With r²SCAN+rVV10, we obtain for the reaction N-H* + Sn(NMe2)4 → N-Sn(NMe2)3* + HNMe2 (first ligand exchange) on TiN(111) capped by a complete NH layer occupying the next N layer's sites (0.93 nm² cell) a formed Sn-N bond length in the final state (FS) of 2.02 Å.